First-principles data

formula	space group	theory	real part ε_1 of the complex permittivity for 633 nm light	ε″(633 nm)
Ir2In3	P-3m1, trigonal	r2SCAN meta-GGA	-1.9	11
Y2RuAg2	I4/mmm	r2SCAN meta-GGA	-3.2	16
Ta3GeB	Cmcm, orthorhombic	r2SCAN meta-GGA	1.7	21
La2MgAs2	P4/mbm	r2SCAN+rVV10	8.3	18
In4Sn4Bi	I4/mmm, tetragonal	r2SCAN meta-GGA	-41	28
Mg6Pt2Sn	Immm, orthorhombic	r2SCAN meta-GGA	-19	17
La4Rh3Si	Pmm2	r2SCAN meta-GGA	-0.03	25
Zr3Ir2PtZn3	P-62m, hexagonal	r2SCAN meta-GGA	4.9	16
BaCa3Zn4	P4/mmm	r2SCAN meta-GGA	-5.8	13
Ta2Mn3Co	R-3m, rhombohedral	r2SCAN meta-GGA	-0.10	32
Y2Pd4In3	Cmce, orthorhombic	r2SCAN meta-GGA	-6.3	13
Sc3NiRh2	P4/mmm, tetragonal	r2SCAN meta-GGA	-4.6	9.4